Computed values

| Compound | Symmetry | Case | Theory | Vacuum work function [eV] |
|---|---|---|---|---|
| orthorhombic tungsten nickel boride (W3NiB3) | Cmcm | (130) surface plane, no spin | r2SCAN | 4.97 |
| trigonal Ni-Au-In compound NiAuIn2 | P-3m1 | (01-11) surface plane, no spin | r2SCAN | 4.36 |
| V4Zn5 | I4/mmm | (310) surface | r2SCAN | 3.66 |
| orthorhombic La-In compound La3In2 | Immm | (112) surface plane | r2SCAN | 3.09 |
| Ca2PdZn2 | Immm | (013) surface | r2SCAN+rVV10 | 3.14 |
| hexagonal Li-Ag-Au compound LiAg3Au3 | P63/m | (21-31) surface plane | r2SCAN | 4.35 |
| rhombohedral Hf-Ru-In compound Hf4Ru5In | R-3m | (10-17) surface plane | r2SCAN | 4.07 |
| tetragonal zirconium silicide (Zr2Si) | I4/mcm | (001) surface plane | r2SCAN | 4.22 |
| Pr2Co2Al | Immm | (013) surface, no spin | PBEsol | 3.23 |
| trigonal Hf-Rh-Cd compound Hf2Rh3Cd | P-3m1 | (0001) surface plane | r2SCAN | 4.28 |
| orthorhombic Mo-Pt compound MoPt2 | Immm | (013) surface plane | RPBE | 4.87 |
| rhombohedral Er-Ga-Al compound Er2GaAl3 | R-3m | (21-31) surface plane | r2SCAN | 3.52 |
| hexagonal Sc-Pt compound Sc5Pt3 | P63/mcm | (10-12) surface plane | r2SCAN | 3.46 |
| monoclinic Zr4PTe5 | C2/m | (001) surface plane | r2SCAN | 5.11 |
| B19 MoIr | Pmma | (001) surface plane | r2SCAN | 5.02 |
| monoclinic palladium sulfide (Pd6S) | P21/c | (001) surface plane | r2SCAN | 5.23 |